We ran MACE-MPA-0 (machine-learned potential) on chalcopyrite MgGeP2 and found that its ΔEf is -0.32 eV per atom.